SevenNet-0+D3(BJ) (machine-learned potential) predicts that ordered Mg0.5Cd0.25Zn0.25S in P3m1 has a lowest optical phonon frequency at Γ (imaginary shown as negative) of 39.06 cm-1.
PBE predicts that AuNi2Ir in Pmmm has a lowest optical phonon frequency at Γ (imaginary shown as negative) of 79.37 cm-1.
PBE predicts that Fe2CoNi in P4/mmm has a lowest optical phonon frequency at Γ (imaginary shown as negative) of 174.7 cm-1.
PBE predicts that ordered Sc0.8In0.2N in Immm has a lowest optical phonon frequency at Γ (imaginary shown as negative) of 112.8 cm-1.
PET-OMAD-S (machine-learned potential) predicts that Al2Ga2Sr in Imm2 has a lowest optical phonon frequency at Γ (imaginary shown as negative) of 25.04 cm-1.
PBE predicts that Cu2Co in I4/mmm has a lowest optical phonon frequency at Γ (imaginary shown as negative) of 141.3 cm-1.
PBEsol gives Ge7C in P3m1 a lowest optical phonon frequency at Γ (imaginary shown as negative) of 48.20 cm-1.
PBE predicts that Cu4LaCaGe4 in C2/m has a lowest optical phonon frequency at Γ (imaginary shown as negative) of 53.73 cm-1.
PBE gives WMoN2 in Pnnm a lowest optical phonon frequency at Γ (imaginary shown as negative) of -144.9 cm-1.
EAM (force field) gives CuAu2Pt3 in C2/m a lowest optical phonon frequency at Γ (imaginary shown as negative) of 64.16 cm-1.
PET-OMat-S (machine-learned potential) predicts that Hf2ZrCN2 in I4mm has a lowest optical phonon frequency at Γ (imaginary shown as negative) of 128.8 cm-1.
PBE gives Sn2ZnPt in P-3m1 a lowest optical phonon frequency at Γ (imaginary shown as negative) of 73.65 cm-1.
SevenNet-l3i5 (machine-learned potential) predicts that NbHfC2 in Pmmn has a lowest optical phonon frequency at Γ (imaginary shown as negative) of 82.51 cm-1.
PET-OMat-S+D3(BJ) (machine-learned potential) predicts that ordered In0.5Ga0.5S in R3m has a lowest optical phonon frequency at Γ (imaginary shown as negative) of 44.26 cm-1.
rVV10 predicts that an atomically thin sheet of carbon in R-3m (4-layer-thick film) has a lowest optical phonon frequency at Γ (imaginary shown as negative) of -30.38 cm-1.
PET-OMAD-S (machine-learned potential) predicts that MgZnSe2 in P63mc has a lowest optical phonon frequency at Γ (imaginary shown as negative) of 31.75 cm-1.
PBE+D3(BJ) gives ordered InSe0.5S0.5 in P63mc a lowest optical phonon frequency at Γ (imaginary shown as negative) of 19.76 cm-1.
MACE-MPA-0 (machine-learned potential) gives ordered Mg0.25Cd0.25Zn0.5O in P3m1 a lowest optical phonon frequency at Γ (imaginary shown as negative) of 49.18 cm-1.
PBE gives ordered LiMg0.5Zn0.5Ag2 in R-3m a lowest optical phonon frequency at Γ (imaginary shown as negative) of 52.83 cm-1.
PET-OMat-S (machine-learned potential) predicts that NbTi3N4 in R-3m has a lowest optical phonon frequency at Γ (imaginary shown as negative) of 122.9 cm-1.
PBEsol gives Ga2PtFe in P4/mmm a lowest optical phonon frequency at Γ (imaginary shown as negative) of 87.58 cm-1.
PBEsol gives ordered Hf0.5Ti0.5C in P4/mmm a lowest optical phonon frequency at Γ (imaginary shown as negative) of 226.2 cm-1.
PET-OMat-S (machine-learned potential) gives BiSbSTe2 in Pm a lowest optical phonon frequency at Γ (imaginary shown as negative) of 31.94 cm-1.
PBEsol predicts that ScInN2 in R-3m has a lowest optical phonon frequency at Γ (imaginary shown as negative) of 135.6 cm-1 and a direction-averaged optical dielectric constant of 9.055.
PET-OMat-S (machine-learned potential) gives Sn2PbSSe2 in P-3m1 a lowest optical phonon frequency at Γ (imaginary shown as negative) of -31.43 cm-1.
PBEsol predicts that AlSc2YN4 in Cm has a lowest optical phonon frequency at Γ (imaginary shown as negative) of 178.6 cm-1.
SevenNet-0 (machine-learned potential) gives Pt2GeSi in P21/m a lowest optical phonon frequency at Γ (imaginary shown as negative) of -28.28 cm-1.
PBEsol gives MoNbN2 in P-6m2 a lowest optical phonon frequency at Γ (imaginary shown as negative) of 163.9 cm-1.
MACE-MPA-0 (machine-learned potential) gives Sn2GeSeTe2 in P3m1 a lowest optical phonon frequency at Γ (imaginary shown as negative) of 47.80 cm-1.
PET-MAD-S 1.6 (machine-learned potential) predicts that GeSi4C in Cm has a lowest optical phonon frequency at Γ (imaginary shown as negative) of 137.6 cm-1.
LDA gives GeSb2STe3 in R3m a lowest optical phonon frequency at Γ (imaginary shown as negative) of 41.21 cm-1.
PET-MAD-S 1.6 (machine-learned potential) predicts that Pt4Ru in I4/mmm has a lowest optical phonon frequency at Γ (imaginary shown as negative) of 55.73 cm-1.